TiNb<sub>2</sub>Si<sub>2</sub> [P4/mbm]
functional: HSE06
density of electronic states g(E) within roughly 0.2 eV on either side of the Fermi level: 0.183 states/eV per atom

NbTe4 [P4/mcc], +1.5% biaxial strain in the (100) plane
functional: r2SCAN
lattice parameter c: 7.043 angstrom
crystallographic density D<sub>x</sub>: 6.469 g/cc
⟨d<sub>NN</sub>⟩: 2.907 angstrom
distance from tellurium to the closest atom in its first coordination shell: 2.902 angstrom
longest Te bond length in the first coordination shell: 3.015 angstrom
perpendicular strain ε<sub>⊥</sub> along the (100) normal: -0.500 %
experimental value: unstrained NbTe4 (tP10 subcell, P4/mcc): a = 6.499, c = 6.837 Å (subcell of the true structure)

AuZnGa2 [Cmcm], on the lattice of CuZnGa2
functional: HISS
calculated band gap: 0.00 eV

InTlBr<sub>6</sub> [R-3]
functional: SevenNet-0 (machine-learned potential)
bulk elastic modulus: 6 GPa

NaHF<sub>2</sub> (sodium acid fluoride) [R-3m]
functional: LDA
arithmetic mean of the Voigt and Reuss shear moduli: 9.84 GPa
polycrystalline Young's modulus (Hill): 27.46 GPa
Poisson's ratio (Voigt–Reuss–Hill average): 0.395
v<sub>L</sub> (polycrystal): 4.929 km s⁻¹
speed of sound (shear waves, polycrystal): 2.051 km s⁻¹

HfMn2Al5 [I4/mmm]
functional: PBEsol
density of electronic states g(E) within roughly 0.4 eV on either side of the Fermi level: 0.432 states/eV per atom
largest atomic spin magnetic moment: 2.172 μB
magneto-crystalline anisotropy energy per atom (positive values indicate an easy axis): 0.054 meV atom⁻¹
K<sub>u</sub>: 0.586 MJ/m³
m<sub>L</sub> (most magnetic element): 0.028 μB

IrCoAl2 [P4/mmm], on the lattice of IrCoGa2
functional: r2SCAN
⟨d<sub>NN</sub>⟩: 2.527 angstrom
average distance from the Al site to its 14 nearest neighbors: 2.721 angstrom

BaMgO2 [P4/nmm]
functional: rigid-ion Morse (force field)
remark: without LO-TO splitting
maximum zone-center phonon frequency (no LO-TO splitting): 614 1/cm